DFT results

bismuth oxide [Fdd2] by r2SCAN + SOC -> valence-band spin splitting 0.00 meV, k-linear spin-splitting coefficient of the valence band 0.11 eV Å, energy separation of the spin-split conduction bands 380 meV, k-linear conduction-band spin-splitting coefficient 1.6 eV Å